Crystal & Space group & Case & Functional & Result \\
\hline
HfTi$_{3}$O$_{8}$ & Pmmm, no. 47 & uniaxial ε_[010] = +1.6%, ε$_{⊥}$ = 0 & PET-OMAD-S+D3(BJ) (machine-learned potential) & ΔE vs. the undeformed cell 3.785 meV per atom; uniaxial stress σ (positive in tension) 6.974 GPa \\
rhombohedral aluminum trifluoride & - & under +1.5% shear between [1$\bar{1}$00] and [11$\bar{2}$0] & PET-MAD-S 1.6 (machine-learned potential) & ΔE vs. the undeformed cell 0.605 meV per atom; τ 1.200 GPa \\